Computed values

defect complex of an indium vacancy and an added hydrogen atom near the a-HfO2/a-In2O3 heterointerface, at a depth of 3.0 Å in amorphous In2O3 from interface 1 by r2SCAN (remark: one site in one model; a metastable level in HSE06; the glass itself may hold the carrier; includes a wider rearrangement of the stack; the same calculation in HSE06 missed its lab check) => 0/-1 trap level above the valence band edge of amorphous In2O3 0.18 eV